Computed values

r2SCAN + T-matrix and Boltzmann transport run on diamond cubic Si in Fd3̄m, point defect Ir_Si, q = -1, without phonon-carrier scattering (remark: this method missed its lab check on dopants that give free carriers; rough, as its electronic state depends on the k-points) finished: defect density required to reduce the lattice thermal conductivity by 10% at 300 K = 5.2e+17 cm⁻³, defect density required to reduce the lattice thermal conductivity by 50% at 300 K = 1.6e+19 cm⁻³
r2SCAN + T-matrix and Boltzmann transport run on zinc-blende GaP, point defect Cᵢ, q = +1, S = 1/2, no scattering by free electrons or holes (remark: this method missed its lab check on dopants that give free carriers; the defect's scattering is probably a little low; leaves out scattering by the defect's spin or reorientation) finished: defect density required to reduce the lattice thermal conductivity by 10% at 300 K = 1.8e+18 cm⁻³, defect density required to reduce the lattice thermal conductivity by 50% at 300 K = 3.4e+19 cm⁻³
r2SCAN + T-matrix and Boltzmann transport run on zinc-blende SiC, point defect Y_Si, zero net charge, N↑ − N↓ = 1 (remark: this method missed its lab check; leaves out scattering by the defect's spin or reorientation; may not be converged in the phonon mesh) finished: defect density required to reduce the lattice thermal conductivity by 10% at 300 K = 1.8e+18 cm⁻³, defect density required to reduce the lattice thermal conductivity by 50% at 300 K = 4.4e+19 cm⁻³
r2SCAN + T-matrix and Boltzmann transport run on ZnInGaO4 in R3m, Si on O's site, ordered model, (1 Zn + 3 In)-coordinated O site, charge +4, Si relaxed off the site, like an interstitial beside a vacancy, no free-carrier scattering, averaged over directions (remark: this method missed its lab check on dopants that give free carriers; the defect's scattering is probably a little low; the real, disordered material conducts heat much less well; rough, as an atom is too loosely held to be harmonic) finished: defect density required to reduce the lattice thermal conductivity by 10% at 300 K = 5e+18 cm⁻³, defect density required to reduce the lattice thermal conductivity by 50% at 300 K = 8.4e+19 cm⁻³
HSE06 (partly with r2SCAN force constants) + T-matrix and Boltzmann transport run on zinc-blende InAs in F-43m, Nb on In's site, charge +1, 1 unpaired electron, no free-carrier scattering (remark: the same calculation in r2SCAN missed its lab check on dopants that give free carriers; the defect's scattering is probably a little low; leaves out scattering by the defect's spin or reorientation; from a small supercell, whose images affect the defect strongly) finished: defect density required to reduce the lattice thermal conductivity by 10% at 300 K = 1.2e+19 cm⁻³, defect density required to reduce the lattice thermal conductivity by 50% at 300 K = 2e+20 cm⁻³
PBEsol (partly with r2SCAN force constants) + T-matrix and Boltzmann transport run on wurtzite ZnO, point defect Feᵢ, orientation-averaged, defect charge +2, spin moment 4 μB, neglecting scattering by free electrons and holes (remark: the same calculation in r2SCAN missed its lab check on dopants that give free carriers; the defect's scattering is probably a little low; leaves out scattering by the defect's spin or reorientation; sensitive to a small gap between the defect's levels) finished: defect density required to reduce the lattice thermal conductivity by 10% at 300 K = 1e+19 cm⁻³, defect density required to reduce the lattice thermal conductivity by 50% at 300 K = 1.5e+20 cm⁻³